Simulation summary

| Crystal | Symmetry | Functional | Calculated VBM–CBM gap [eV] | measured |
|---|---|---|---|---|
| beta-GaHO₂ | Pmn2₁, orthorhombic | HSE06 | 5.16 | GaHO2 (α, Pnma): optical gap 5.27 eV (direct allowed transition, sol-gel dip-coated film on quartz, UV-VIS absorption) |